Formula	Symmetry	Case	Theory	Formation energy E$_f$ [eV]
Ni$_2$Pt$_2$Co	I4mm	neutral Pt on the Co site (PtCo), 25-atom cell, from the pure elements	MACE-MPA-0 (machine-learned potential)	-0.08